Crystal & Case & Method & Calculated minimum vertical band gap [eV] \\
\hline
WSeTe & two-dimensional structure, double layer, interlayer rotation 180°, Te at the W top site & DFT-r2SCAN & 0.992 \\